DFT results

Calculations on Fm-3m BaF2 (110)/F-43m InAs (110) with r2SCAN+rVV10 with HSE06 band edges yield a valence-band edge of BaF2 above that of InAs of -5.23 eV and a conduction-band edge of BaF2 above that of InAs of 3.31 eV.
With r2SCAN+rVV10 with HSE06 band edges, we obtain for P-3m1 MgCl2 (0001)/R-3m YOF (0001) a valence-band edge of MgCl2 above that of YOF of -1.86 eV and a conduction-band edge of MgCl2 above that of YOF of -1.51 eV.
Calculations on P-3m1 La2O3 (01-11)/P4/nmm LaOF (101), coincidence cell 2 with r2SCAN+rVV10 with HSE06 band edges yield a valence-band edge of La2O3 above that of LaOF of 0.0168 eV and a conduction-band edge of La2O3 above that of LaOF of -1.10 eV.
Calculations on Pnma NaMgF3(010) on P2/c GdTaO4(001) with r2SCAN+rVV10 with HSE06 band edges (remark: 4f levels left out) yield a valence-band edge of NaMgF3 above that of GdTaO4 of -1.76 eV and a conduction-band edge of NaMgF3 above that of GdTaO4 of 2.24 eV.
With r2SCAN+rVV10 with HSE06 band edges, we obtain for Pa-3 SrN2O6 (110)/Cmcm Sr2Ta2O7 (010) a valence-band edge of SrN2O6 above that of Sr2Ta2O7 of -1.52 eV and a conduction-band edge of SrN2O6 above that of Sr2Ta2O7 of -0.0915 eV.
Calculations on R-3m Bi2Te3 (0001)/Cmc21 Ag5SbS4 (110), coincidence cell 2 with r2SCAN+rVV10 with HSE06 band edges yield a valence-band edge of Bi2Te3 above that of Ag5SbS4 of 0.679 eV and a conduction-band edge of Bi2Te3 above that of Ag5SbS4 of -0.540 eV.
Calculations on Fm-3m CaSe (100)/R-3c GaBO3 (10-11) with r2SCAN+rVV10 with HSE06 band edges yield a valence-band edge of CaSe above that of GaBO3 of 3.27 eV and a conduction-band edge of CaSe above that of GaBO3 of -0.189 eV.
With r2SCAN+rVV10 with HSE06 band edges, we obtain for Fm-3m LiF (100)/I4/mmm PbF4 (001) a valence-band edge of LiF above that of PbF4 of 2.51 eV and a conduction-band edge of LiF above that of PbF4 of 10.6 eV.
Calculations on P-3m1 SrMg2N2(10-11) on R-3c TeO3(01-12) with r2SCAN+rVV10 with HSE06 band edges yield a valence-band edge of SrMg2N2 above that of TeO3 of 2.62 eV and a conduction-band edge of SrMg2N2 above that of TeO3 of 2.42 eV.
Calculations on Fm-3m MgO (100)/R-3m GaGeTe (0001) with r2SCAN+rVV10 with HSE06 band edges yield a valence-band edge of MgO above that of GaGeTe of -1.59 eV and a conduction-band edge of MgO above that of GaGeTe of 4.30 eV.
With r2SCAN+rVV10 with HSE06 band edges, we obtain for P42/mnm ZnF2(100) on P42/mnm Bi2MgO6(100) a valence-band edge of ZnF2 above that of Bi2MgO6 of -1.26 eV and a conduction-band edge of ZnF2 above that of Bi2MgO6 of 3.82 eV.
With r2SCAN+rVV10 with HSE06 band edges, we obtain for Fm-3m NaCl(100) on P21/c ZnAs2(100) a valence-band edge of NaCl above that of ZnAs2 of -3.61 eV and a conduction-band edge of NaCl above that of ZnAs2 of 2.19 eV.